Computed values

LDA run on tetragonal YNbO4 in P-4m2 finished: formation energy = -3.4 eV/atom